First-principles data

* Zr4AlC3 (space group P6_3/mmc), interstitial fluorine: revTPSS (remark: in a cell of 48 atoms) F binding energy (one added atom) 3.62 eV, effective volume of one added fluorine atom 2.0 Å^3
* Mg2Pt6B (space group P4/mmm), interstitial fluorine: r2SCAN meta-GGA F binding energy (one added atom) 2.42 eV, effective volume of one added fluorine atom 9.6 Å^3, total magnetic moment of the cell with one extra F atom relative to the pristine cell 0.00 μB
* Ni4B3 (space group C2/c), interstitial fluorine: r2SCAN meta-GGA F binding energy (one added atom) -0.71 eV, effective volume of one added fluorine atom 10.9 Å^3, total magnetic moment of the cell with one extra F atom relative to the pristine cell 0.00 μB
* NbNi9Sn2 (space group P4/mmm), interstitial fluorine: r2SCAN meta-GGA F binding energy (one added atom) -0.43 eV, effective volume of one added fluorine atom 13.6 Å^3, total magnetic moment of the cell with one extra F atom relative to the pristine cell 0.00 μB